Simulation summary

Task: estimate the r2SCAN molecular dynamics result for one impact of a neutral 75 eV Ar atom on fluorinated m-HfO2(-111) (18.3 F/nm²) (normal incidence, aimed 0.1 Å from the highest Hf atom, on a line passing 0.54 Å from an F 1.8 Å above the top and 0.10 Å from an Hf at the top, slab at 0 K, depths below the host's highest atom, negative above it) (remark: one trajectory, not a mean).
Answer: distance from the projectile to its nearest atom (at 0.7 fs) 3.22 Å, distance from the projectile to its nearest atom (at 4.1 fs) 2.58 Å, distance from the projectile to its nearest atom (at 7.5 fs) 1.96 Å, distance from the projectile to its nearest atom (at 11.1 fs) 1.42 Å, distance from the projectile to its nearest atom (at 13.5 fs) 1.24 Å and distance from the projectile to its nearest atom (at 15.3 fs) 1.27 Å

Task: estimate the result of a mean-field microkinetic model on rev-vdW-DF2 (worse than guessing on published processes) for thermal ALD of TiSi2 on Si-terminated C49-TiSi2(021) (axes a < c < b) from Ti(N(CH3)2)2Cl2, then SiH3Cl (doses: 10 Pa for 2 s then 100 Pa for 10 s, with 5 s purges) (remark: this model missed its lab check; growth from the precursor alone may be false; the model has no sink for the precursor's carbon, so any that stays limits growth; some by-products' volatility is assumed; no growth of TiSi2, with solid Si3N4 favoured; that may be false, as this functional puts deposition too far uphill; the precursor alone deposits more if its residues can form a compound; not yet steady).
Answer: net Si growth per cycle (300 °C) 0.048 atoms/nm² and net Ti growth per cycle (300 °C) 0.024 atoms/nm²

Q: What does r2SCAN+rVV10 give for the etch step (*Ge)2(*SiCl)GeCl → the surface without it + GeCl2(g) (GeCl2 leaving, with its neighbour's Cl; once the site has reacted with 1 Cl2) on unpassivated Si0.5Ge0.5(100), p(2×2) buckled-dimer reconstruction (1.22 nm² slab model) (remark: one random arrangement of the alloy; the saddle covers only part of the step; the saddle may be that of another motion)?
A: The Ge-Cl distance at the transition state (a bond that the reaction forms) is 3.22 Å, the Si-Cl distance at the transition state (a bond that the reaction breaks) is 2.10 Å, the Ge-Ge distance at the transition state (a bond that the reaction breaks, shorter of two) is 2.54 Å, the Ge-Ge distance at the transition state (a bond that the reaction breaks, longer of two) is 3.82 Å and the Ge-Si distance at the transition state (a bond that the reaction breaks) is 3.62 Å.

Q: What does PBE0-D3(BJ) give for the gas-phase reaction Zr(OMe)4(NMe3) → Zr(OMe)4 + NMe3 (remark: not checked against measurements)?
A: The reaction entropy at 298 K and 1 bar is 154 J/(mol K).

Q: What does PBEsol on HSE06 geometries give for a palladium atom occupying a gallium lattice site (Pd_{Ga}) in zinc-blende GaAs [F-43m, #216] (q = 0, S = 3/2, approximately Td symmetry) (remark: the ground state is unsure)?
A: The net spin on all the As atoms is 1.75 electrons, the net spin on all the Ga atoms is 0.51 electrons and the net spin on all the Pd atoms is 0.74 electrons.

Q: What does r2SCAN give for zirconium diffusion via vacancies in MoN [Pnma, #62] (Mo-site substitution plus Mo vacancy, b < c < a cell convention) (remark: this method missed its lab check; the perfect host can distort, which makes this less sure; a structure wasn't relaxed in its final electronic state)?
A: The activation energy of diffusion at a fixed vacancy concentration is 2.53 eV.

Q: What does harmonic transition-state theory on r2SCAN+rVV10//rev-vdW-DF2 give for the reaction AlH3(N(CH3)3)* → AlH3* + N(CH3)3* on Mo(110) precovered with 2.3 acac per nm² (1.75 nm² cell, acac: acetylacetonate) (remark: the same calculation in rev-vdW-DF2 missed its lab check on clean surfaces' barriers; it may split as it lands; the layer has a lower arrangement that the search missed; only an estimate, as no saddle converged; may be too fast, as any rise to the separated fragments isn't counted)?
A: The log10 of the forward rate constant in s⁻¹ (200 °C) is -1.5, the log10 of the forward rate constant in s⁻¹ (300 °C) is 1.3 and the log10 of the forward rate constant in s⁻¹ (400 °C) is 3.3.

Q: What does r2SCAN give for a Ga atom (bonded to 4 O; 3.85 Å from the defect) (the lower in coupling of 2 such) at an O vacancy (charge +2; the missing O was bonded to 1 Ga and 3 Zn; nearest metals Ga at 2.1 Å, Zn at 2.7 Å, Zn at 2.8 Å, Zn at 2.9 Å and Ga at 3.2 Å) in amorphous oxide of Ga and Zn in the atomic ratio 1:1 (remark: such values missed their lab check; a learned potential made the glass; includes a lasting rearrangement of the glass)?
A: The quadrupole coupling C_Q of ⁷¹Ga is -16.6 MHz and the field-gradient asymmetry η is 0.78.